Simulation summary

r²SCAN+rVV10 gives a surface Ti atom (bonded to 7 Si, and to O and C of the adsorbate; level with the adsorbate-free surface's top heavy atom) beside intact adsorbed COS on bare (001) surface of C54-TiSi2 (at a coverage of 0.64/nm²) (remark: the thin slab distorts; the surface is metastable, as it has a lower form; partly dissociated, with a bond stretched by over 18%) a d_min(Ti–Si) of 2.56 Å, a longest Ti–Si bond of 3.03 Å, a Ti–O(ads) bond length of 1.98 Å and a Ti–C(ads) bond length of 2.20 Å.
DFT-r2SCAN predicts that an O vacancy near an interface of the HfO2/SiO2/Si(001) stack (0.4 Å into the a-SiO2 layer from interface 3, its second interface with HfO2, bonded to 2 Hf and 1 Si) (remark: one site in one model; a metastable level in HSE06; not converged with the cell's size; the same calculation in HSE06 missed its lab check) has an Et − Ev (+2/+1), Si of 0.67 eV.
DFT-r2SCAN gives an In atom (bonded to 5 O; to 6 O without the defect; 2.30 Å from the defect) at an O vacancy with one H 2.7 Å away (charge -1; as H on metal; the missing O was bonded to 1 In and 2 Ga; the metals nearest to the vacant site are Ga at 0.8 Å, In at 2.3 Å, Ga at 2.8 Å, Ga at 3.2 Å and Ga at 3.5 Å) in amorphous oxide of In and Ga in the atomic ratio 1:2 (remark: such values missed their lab check, which had only other elements; a learned potential made the glass; metals trap two of the electrons, and in HSE06 such forms are almost never as stable as charge +1; the sign means little, as η is near 1) a ¹¹⁵In quadrupolar coupling constant C_Q of -156 MHz and an EFG asymmetry parameter η of 0.99.
RPBE//rev-vdW-DF2 gives CH3N(CH3)CH2CH2NCH3* → CH3N(CH3)CH2CHNCH3* + H* on the Al-terminated NiAl(100) surface (remark: not checked against measurements) a reaction energy at infinite separation of the adsorbed species of -0.53 eV.
DD-PBE0 on HSE06 geometries gives Ir replacing Si (Ir_Si) in 4H-SiC (4H polytype, charge 0, spin 1/2, on the hexagonal site of Si, about Cs symmetry, nucleus: C with 3 Si at 1.86 to 1.90 Å and 1 Ir at 1.99 Å, 1.99 Å from the atom with the most spin, mean of 2 alike) a carbon-13 contact hyperfine coupling of -2.62 MHz, a ¹³C anisotropic hyperfine parameter b (A∥ = a + 2b) of 5.16 MHz and an integrated spin magnetization in the atom's Voronoi volume of 0.057 electrons.
DFT-r2SCAN predicts that V_O–N complex near the a-Al2O3/a-InGaZn4O7 interface (d_int = 2.2 Å (in a-InGaZn4O7, from interface #1)) (remark: one site in one model; the glass itself may hold the carrier; the defect moves or rebonds away from this site; includes a wider rearrangement of the stack; the same calculation in HSE06 missed its lab check) has a (+5/+4) charge transition level above the VBM of amorphous InGaZn4O7 of 0.26 eV and a (+4/0) charge transition level above the VBM of amorphous InGaZn4O7 of 0.39 eV.
DFT-r2SCAN predicts that a Zn atom (bonded to 3 O and 1 H; to 4 O without the defect; 1.84 Å from the defect) at an O vacancy holding two H (charge 0; as two H on metals; the missing O was bonded to 1 In, 1 Ga and 2 Zn; nearest metals Ga at 1.6 Å, Zn at 1.9 Å, In at 2.5 Å, Zn at 2.7 Å and Zn at 3.4 Å) in amorphous oxide with a metal composition of In:Ga:Zn = 4:2:3 (remark: not checked against measurements; a learned potential made the glass; with the core hole its sign may differ) has an initial-state Zn 1s core-level shift (CLS) from the mean Zn binding energy in the defect-free film of 0.82 eV and a Zn 1s binding energy shift in the initial-state approximation, relative to the same atom without the defect of 0.30 eV.
HSE06 on r²SCAN geometries predicts that an H atom (neighbours In at 1.94 Å (which has 5 O), In at 2.01 Å (5 O); nearest O at 2.73 and 2.77 Å) at an O vacancy holding one H (charge +1; as H on metal; the missing O was bonded to 4 In; nearest metals In at 2.1 Å, In at 2.3 Å, In at 2.5 Å, In at 2.6 Å and Ga at 3.3 Å) in amorphous oxide with a metal composition of In:Ga:Zn = 4:1:1 (remark: such values missed their lab check, which had only other elements; a learned potential made the glass) has a ²H quadrupole coupling constant C_Q of -0.028 MHz and an EFG asymmetry parameter η of 0.69.